DFT results

Task: estimate the r2SCAN result for TaTiN (space group P4/nmm).
Answer: theoretical density 10.62 g/cm^3, energy relative to the most stable decomposition products 58 meV/atom, cohesive energy 7.06 eV per atom and density of states at the Fermi level 0.40 per eV per atom

Q: What does HSE06 give for Bi2Sr5O2 (space group Ima2)?
A: The cell volume per atom is 30.3 Å^3/atom.

Q: What does r2SCAN give for the (10-10) surface plane of Ni6NbZr (space group P-6m2) (spin-restricted)?
A: The surface energy is 2.29 J/m2.

Task: estimate the r2SCAN result for Cu2AgSn (space group Fm-3m).
Answer: bulk elastic modulus 111 GPa

Task: estimate the r2SCAN result for Ti3AlO (space group Cmcm).
Answer: magnetic moment 0.00 Bohr magnetons per atom

Task: estimate the r2SCAN+rVV10 result for Co8Fe (space group I4/mmm).
Answer: cell volume per atom 10.8 Å^3/atom

Task: estimate the r2SCAN result for the (51-1) surface plane of RuNi2Sc8 (space group C2/m) (spin-restricted).
Answer: electron work function 3.66 eV

Measurements on CsTmCdTe3 (Cmcm) find a density of 6.036 g/cm³ (orthorhombic, X-ray density).
Task: estimate the HSE06 result for CsTmCdTe3 (space group Cmcm).
Answer: theoretical density 5.81 g/cm^3 and energy relative to the most stable decomposition products -10 meV/atom